First-principles data

At the TASK on r²SCAN geometries level, the Ia-3 phase of In2O3 in which niobium substitutes for 6.25% of the indium atoms (1.9×10²¹ dopants per cm³) (periodic array of neutral dopants, site beside 6 O, at the undoped r2SCAN lattice, site symmetry 2, no spin-orbit coupling) (remark: not checked against measurements; another form is close in energy, and other methods may prefer it) shows a mean energy of the lowest majority-spin Nb d level in the conduction band (above the valence band edge) of 3.86 eV, a bottom of the lowest majority-spin Nb d level in the conduction band (above the valence band edge) of 3.71 eV, a top of the lowest majority-spin Nb d level in the conduction band (above the valence band edge) of 4.00 eV, a filling of the lowest majority-spin Nb d level in the conduction band of 100 % and a share on Nb of the lowest majority-spin Nb d level in the conduction band of 71 %.